At the r2SCAN meta-GGA level, Li5Ba (P6/mmm) shows a crystallographic density D_x of 1.59 g cm⁻³ and an E_coh of 1.64 eV atom⁻¹.